With r2SCAN, we obtain for Mg2SnO4 (space group C2/m) (+1.5% uniaxial strain along [100]) a conduction-band effective mass of 0.32 mₑ. Calculations on rock-salt ScSe (space group Fm-3m) with r2SCAN yield a density of states within about 0.2 eV of the Fermi energy of 0.612 states/eV per atom and a mean Fermi velocity ⟨vF⟩ of 6.585 10⁵ m/s. Calculations on Ti₃ZrBi₂P₂ (space group P6̄m2) (under 2.5 GPa) with r2SCAN yield a volume of 19.2 Å3/atom. Calculations on RbAuF₆ (space group R3̄m) with r2SCAN (remark: doubtful: two programs disagree under PBEsol) yield a computed band gap of 2.63 eV.